First-principles data

Q: What does r2SCAN+U shifted to the HSE06 gap give for Mn2O5P (Pnma)?
A: The calculated onset above band gap is 0.11 eV, the onset of direct absorption at 10 per μm is 2.67 eV, the direct absorption at 589 nm is 0.33 per μm and the efficiency of an ideal solar cell 0.5 μm thick by direct absorption is 17.9 %.